First-principles data

| compound | space group | system | theory | remark | formation energy [eV/atom] | expt. |
|---|---|---|---|---|---|---|
| ordered Sn0.2Si0.8C | P3m1 | - | GGA-PBEsol | - | 0.04 | - |
| Co2VTi | Pmm2 | - | SevenNet-0 (machine-learned potential) | - | -0.29 | - |
| ZnSnCdO3 | P4mm | - | r²SCAN | doubtful: it includes the strain energy of another functional's geometry | -1.18 | - |
| 19H-SiC | P3m1 | - | r²SCAN | doubtful: it includes the strain energy of another functional's geometry | -0.36 | SiC (3C, F-43m): formation enthalpy = -62.7 kJ/mol (298 K) |
| Co3NiSi8 | Cmmm | - | RPBE | doubtful: it includes the strain energy of another functional's geometry | -0.37 | - |
| ordered Sn0.125Si0.875 | Cm | - | GGA-PBEsol | - | 0.08 | - |
| Zn2MgO3 | P3m1 | P3m1 order with 33% unlike pairs | GGA-PBE | - | -1.82 | - |
| ZrSi3CGe3 | Pmm2 | - | GGA-PBEsol | - | 0.09 | - |
| VTa2N3 | P-6 | - | GGA-PBEsol | - | -1.27 | - |
| SnGeSi14 | P-42m | - | GGA-PBE | - | 0.04 | - |
| Co2RhTa | P4/mmm | - | SevenNet-0 (machine-learned potential) | - | -0.32 | - |
| AuInNa6S4 | R-3 | - | PET-OMat-S (machine-learned potential) | - | -0.78 | - |
| ordered In0.75Ga0.25Te | I422 | - | GGA-PBE | - | -0.25 | - |
| GaIn2Li4As | R-3m | - | AM05 | - | -0.30 | - |
| Au4Ag | C2/m | - | PET-OMAD-S (machine-learned potential) | - | -0.02 | - |
| SrPt2As2 | P4/nmm | - | SevenNet-l3i5 (machine-learned potential) | - | -0.78 | - |
| Sn2WS6 | P-3m1 | - | rev-vdW-DF2 | - | -0.48 | - |
| In9Pb | C2 | - | MACE-MPA-0 (machine-learned potential) | - | 0.01 | - |
| Mo2Nb3ZrC3 | P3m1 | - | GGA-PBE | - | -0.43 | - |
| AlAgAu4La2 | R-3m | - | PW91 | - | -0.59 | - |
| Rb5Cl3Br2 | Immm | - | GGA-PBE | doubtful: it includes the strain energy of another functional's geometry | -1.92 | - |
| CoMnSb4 | P2/m | - | GGA-PBEsol | - | -0.12 | - |
| RePC | Pmm2 | - | MACE-MPA-0 (machine-learned potential) | - | 0.47 | - |
| MnRbAs3O9 | P-6c2 | - | PBE+U | - | -1.84 | - |